Calculated properties

Q: What does PBEsol give for Sn3Si2 (R3m)?
A: The lowest optical phonon frequency at Γ (imaginary shown as negative) is 29.86 1/cm.

Task: estimate the PET-OMat-S (machine-learned potential) result for zircon lutetium vanadate ([001] axis strained by +4.5%, remaining dimensions unchanged).
Answer: lowest optical phonon frequency at Γ (imaginary shown as negative) 70.13 1/cm

Task: estimate the PBEsol result for Li2NbSe2 (P-4m2).
Answer: lowest optical phonon frequency at Γ (imaginary shown as negative) 37.80 1/cm

Q: What does rVV10 give for Sr2BiNbO6 (Pmm2)?
A: The lowest optical phonon frequency at Γ (imaginary shown as negative) is -64.52 1/cm.

Task: estimate the PBE result for GeSi5C6 (P3m1).
Answer: lowest optical phonon frequency at Γ (imaginary shown as negative) 116.2 1/cm

Q: What does PBE+D3 give for vacancy-ordered double perovskite dicesium tin hexaiodide (biaxially strained by +1% in the (110) plane)?
A: The lowest optical phonon frequency at Γ (imaginary shown as negative) is 14.95 1/cm.

Task: estimate the PBE result for hafnium(IV) silicate (C2/m) (same cell size and shape as HfTiO4).
Answer: lowest optical phonon frequency at Γ (imaginary shown as negative) -272.2 1/cm

Q: What does GFN1-xTB (tight binding) give for R8 germanium?
A: The lowest optical phonon frequency at Γ (imaginary shown as negative) is 63.22 1/cm.

Task: estimate the PBE+D3(BJ) result for B4N3P (P-6m2).
Answer: lowest optical phonon frequency at Γ (imaginary shown as negative) -481.8 1/cm

Task: estimate the PBE result for RuIr (P-6m2) (biaxially strained by -3.6% in the (0001) plane).
Answer: lowest optical phonon frequency at Γ (imaginary shown as negative) 155.9 1/cm

Q: What does PBEsol give for ScAlN2 (P3m1) (at 10 GPa)?
A: The lowest optical phonon frequency at Γ (imaginary shown as negative) is 133.0 1/cm, the ⟨ε_∞⟩ is 6.216, the static refractive index n(0) averaged over directions is 2.493 and the signed birefringence (n_ε − n_ω) is 0.136.

Task: estimate the PBEsol result for ZnCdAl (P4mm).
Answer: lowest optical phonon frequency at Γ (imaginary shown as negative) 37.54 1/cm

Task: estimate the PBE result for InGaPSb (P3m1) (external pressure of 6 GPa).
Answer: lowest optical phonon frequency at Γ (imaginary shown as negative) -27.61 1/cm

Task: estimate the MACE-MPA-0 (machine-learned potential) result for Li4MgCdO4 (C2/m).
Answer: lowest optical phonon frequency at Γ (imaginary shown as negative) 74.16 1/cm

Q: What does PET-OMAD-S (machine-learned potential) give for HfTaSi2 (Cmmm)?
A: The lowest optical phonon frequency at Γ (imaginary shown as negative) is -51.02 1/cm.

Task: estimate the PBEsol result for K3ClBr2 (P-6m2) (same cell size and shape as Tl3ClBr2).
Answer: lowest optical phonon frequency at Γ (imaginary shown as negative) 47.16 1/cm